Computed values

We ran r2SCAN+rVV10 on one NO molecule in amorphous SiO2 (at one cell's bottleneck, in a ring of 9 Si and 9 O atoms, centred 2.7 Å from the nearest atom of the undisturbed glass, closest contact N to O 2.57 Å) (remark: not checked against measurements; a learned potential made the glass; the search can miss sites where the gas takes an electron or reacts) and found that its bottleneck energy of the easiest permeation path through the glass, relative to the permeant in vacuum is -0.10 eV, its overall diffusion barrier along the optimal minimum-energy path (MEP) through the glass, referenced to the lowest-energy site is 0.20 eV and its ZPE-corrected minus uncorrected permeation barrier is 0.03 eV. We ran r2SCAN on r2SCAN+rVV10 geometries on one N2 molecule in amorphous SiCN:H dielectric whose H atomic fraction is 21% (represented by Si46N32C26H28) (bottleneck of one simulation box, ring composition Si9C4N5, nearest atom of the unperturbed glass 1.38 Å from the center, minimum guest–host separation r(N···H) = 1.92 Å) (remark: not checked against measurements; the glass is a bond-switching model; for the intact gas, which may also react with the glass) and found that its bottleneck energy of the easiest permeation path through the glass, relative to the permeant in vacuum is 2.66 eV and its overall diffusion barrier along the optimal minimum-energy path (MEP) through the glass, referenced to the lowest-energy site is 2.18 eV. When one Ar atom in methyl-terminated OSG (SiCOH) with Me/Si ≈ 0.67 (Si27C18O45H54 cell) is calculated with rev-vdW-DF2 on r2SCAN+rVV10 geometries (remark: not checked against measurements; the glass is a bond-switching model; in some cells what the saddle joins is unconfirmed, or the top is approximate, as no saddle converged), the gas permeation barrier, taken as the maximum insertion energy along the easiest path through the glass with respect to the free gas (median of 5 supercells) is 0.26 eV and the median diffusion activation energy E_D (5 cells, maximum along the most favourable pathway through the glass, measured from the most stable site) is 0.45 eV. We ran rev-vdW-DF2 on r2SCAN+rVV10 geometries on one Kr atom in Si32P4O74 model of phosphosilicate glass with one phosphorus atom per eight silicon atoms (at one supercell's bottleneck, with a closest Kr–O contact of 3.00 Å and its centre 2.84 Å from the nearest atom of the empty host) (remark: not checked against measurements; the glass is a bond-switching model; bonds of the glass change; the gas only turns or shifts at the saddle; counted from a lower form of the glass) and found that its bottleneck energy of the easiest permeation path through the glass, relative to the permeant in vacuum is 1.40 eV and its overall diffusion barrier along the optimal minimum-energy path (MEP) through the glass, referenced to the lowest-energy site is 1.59 eV. We ran rev-vdW-DF2 on r2SCAN+rVV10 geometries on one CO2 molecule in amorphous SiCN:H dielectric whose H atomic fraction is 39% (represented by Si36N22C28H54) (bottleneck ring of one model cell (12 Si, 5 C, 7 N), center-to-nearest-atom distance 1.79 Å in the undisturbed glass, minimum contact distance 1.99 Å (O···H)) (remark: not checked against measurements; the glass is a bond-switching model; for the intact gas, which may also react with the glass) and found that its bottleneck energy of the easiest permeation path through the glass, relative to the permeant in vacuum is 1.32 eV and its overall diffusion barrier along the optimal minimum-energy path (MEP) through the glass, referenced to the lowest-energy site is 1.83 eV. When one H2O molecule in carbon-doped oxide (SiCOH) with one CH3 per Si (amorphous Si22C22O33H66 model) (at one supercell's bottleneck, with a closest H–O contact of 1.94 Å and its centre 1.62 Å from the nearest atom of the empty host) is calculated with r2SCAN on r2SCAN+rVV10 geometries (remark: not checked against measurements; the glass is a bond-switching model), the bottleneck energy of the easiest permeation path through the glass, relative to the permeant in vacuum is 0.00 eV and the overall diffusion barrier along the optimal minimum-energy path (MEP) through the glass, referenced to the lowest-energy site is 0.41 eV. When one CO molecule in amorphous silicon nitride with 20 at.% incorporated H (SiN:H, simulated as Si44N62H26) (at the migration bottleneck of one model cell, inside a ring containing 6 Si and 6 N, centre 0.84 Å from the nearest atom of the guest-free glass, minimum guest–host distance 1.89 Å (C–H)) is calculated with PBE0-D3(BJ) on r2SCAN+rVV10 geometries (remark: not checked against measurements; the glass is a bond-switching model; for the intact gas, which may also react with the glass), the bottleneck energy of the easiest permeation path through the glass, relative to the permeant in vacuum is 3.45 eV and the overall diffusion barrier along the optimal minimum-energy path (MEP) through the glass, referenced to the lowest-energy site is 3.90 eV. When one CO2 molecule in H-free amorphous silicon oxycarbide with 9 at.% C (Si42C10O64 model) (at one supercell's bottleneck, with a closest C–O contact of 2.84 Å and its centre 2.83 Å from the nearest atom of the empty host) is calculated with r2SCAN+rVV10 (remark: not checked against measurements; the glass is a bond-switching model; for the intact gas, which may also react with the glass; one of the path's saddles is unconfirmed, so the barrier may be too low), the bottleneck energy of the easiest permeation path through the glass, relative to the permeant in vacuum is -0.29 eV, the overall diffusion barrier along the optimal minimum-energy path (MEP) through the glass, referenced to the lowest-energy site is 0.15 eV and the ZPE-corrected minus uncorrected permeation barrier is 0.02 eV. We ran rev-vdW-DF2 on r2SCAN+rVV10 geometries on one H2 molecule in borophosphosilicate glass (BPSG) with 3 B and 2 P atoms per 14 Si atoms (Si28B6P4O75 cell) (at the bottleneck in one glass model, encircled by 5 Si, 1 B, 1 P and 7 O atoms, centred 2.27 Å from the closest atom of the undistorted host, tightest contact 2.39 Å from guest H to host O) (remark: not checked against measurements; the glass is a bond-switching model; one of the path's saddles is unconfirmed, so the barrier may be too low) and found that its bottleneck energy of the easiest permeation path through the glass, relative to the permeant in vacuum is 0.22 eV and its overall diffusion barrier along the optimal minimum-energy path (MEP) through the glass, referenced to the lowest-energy site is 0.36 eV. We ran r2SCAN on r2SCAN+rVV10 geometries on one N2 molecule in amorphous SiBCN with 8% H (modelled as Si28B24N54C8H10) (at one cell's bottleneck, in a ring of 3 Si, 4 B, 1 C and 6 N atoms, centred 1.4 Å from the nearest atom of the undisturbed glass, closest contact N to H 1.91 Å) (remark: not checked against measurements; the glass is a bond-switching model; for the intact gas, which may also react with the glass) and found that its bottleneck energy of the easiest permeation path through the glass, relative to the permeant in vacuum is 2.26 eV and its overall diffusion barrier along the optimal minimum-energy path (MEP) through the glass, referenced to the lowest-energy site is 2.38 eV.